Simulation summary

otherwise H-passivated (110) surface of Si, band of the bend of GeH bonded to two Ge (one mode per cell) at the reacting site after the step GeH3* → GeH* + H2(g) (at two bonded surface atoms (Ge-GeH3 and Ge-H)), 1.3 nm² supercell / rev-vdW-DF2 (remark: the product may have lower forms) / ν̃_harm: 533 1/cm
a-SiO2 terminated by OH at an areal density of 4.1 nm⁻², band of the scissor of CH2 bonded to two C (mixed with the antisymmetric deformation of CH3 bonded to C; one mode per cell) at the reacting site after the step O-H* + Si(nPr)Cl3 → O-Si(nPr)Cl2* + HCl, 1.5 nm² supercell / PBEsol (remark: such values missed their lab check in r2SCAN+rVV10; one small patch, and a learned potential made the glass; the product may have lower forms) / ν̃_harm: 1415 1/cm